Simulation summary

Pd4Fe3(1 1 1) (space group C2/m) was studied in r2SCAN, where its E_vac − EF equals 4.29 eV. LaErO3 (space group Pnma) was studied in r2SCAN, where its formation energy from the elements equals -3.82 eV per atom. Within r²SCAN+U, Ni2P2O7 (space group C2/m) is found to have a modulus of rigidity (G) of 69 GPa and a Young's modulus E of 178 GPa. CsCl-type AlOs(2 1 1) was studied in r2SCAN, where its γ_surf equals 2.71 J/m2.